| crystal | system | functional | mean length of the Ce–O bonds to the ligand's carboxyl donors [angstrom] | average Ce–Ow bond distance [angstrom] | number of hydrogen bonds donated to outer-sphere water molecules | number of H-bonds accepted from outer-shell waters |
|---|---|---|---|---|---|---|
| [Ce(C₃H₆NO₂)(H₂O)₆]²⁺ complex in water | dodecahedral, doublet, ligand bound by 2 carboxyl O; ligand, in any protonation state: β-alaninate | B3LYP-D4/C-PCM with 12 explicit outer waters | 2.600 | 2.563 | 10 | 5 |